Simulation summary

When the SiH2Cl2/Mo(321) adsorption system is calculated with rev-vdW-DF2 (remark: this method missed its lab check on binding energies; some starts fell apart, so it may be short-lived), the ΔG_ads (harmonic approximation, 200 °C, 10 Pa) is 0.36 eV, the ΔG_ads (harmonic approximation, 300 °C, 10 Pa) is 0.60 eV and the ΔG_ads (harmonic approximation, 400 °C, 10 Pa) is 0.84 eV.
We ran optB88-vdW//rev-vdW-DF2 on Ru(CH2CHCHCH2)(PhEt) adsorbed on Ru(0001) (PhEt: ethylbenzene) (remark: the same calculation in rev-vdW-DF2 missed its lab check on binding energies) and found that its ΔG_ads (harmonic approximation, 200 °C, 10 Pa) is -1.92 eV, its ΔG_ads (harmonic approximation, 300 °C, 10 Pa) is -1.62 eV and its ΔG_ads (harmonic approximation, 400 °C, 10 Pa) is -1.32 eV.
We ran rev-vdW-DF2 on adsorbed NO on silicon-terminated MoSi2(10-11) (hexagonal polymorph) (remark: this method missed its lab check on binding energies; some starts fell apart, so it may be short-lived) and found that its ΔG_ads (harmonic approximation, 200 °C, 10 Pa) is -1.21 eV, its ΔG_ads (harmonic approximation, 300 °C, 10 Pa) is -0.94 eV and its ΔG_ads (harmonic approximation, 400 °C, 10 Pa) is -0.68 eV.
We ran optB88-vdW//rev-vdW-DF2 on the BHCl2/Rh(111) adsorption system (remark: the same calculation in rev-vdW-DF2 missed its lab check on binding energies) and found that its ΔG_ads (harmonic approximation, 200 °C, 10 Pa) is -0.39 eV, its ΔG_ads (harmonic approximation, 300 °C, 10 Pa) is -0.14 eV and its ΔG_ads (harmonic approximation, 400 °C, 10 Pa) is 0.12 eV.
We ran rev-vdW-DF2 on the (CH3)3CNH2/W(110) adsorption system (remark: this method missed its lab check on binding energies) and found that its ΔG_ads (harmonic approximation, 200 °C, 10 Pa) is -0.12 eV, its ΔG_ads (harmonic approximation, 300 °C, 10 Pa) is 0.14 eV and its ΔG_ads (harmonic approximation, 400 °C, 10 Pa) is 0.40 eV.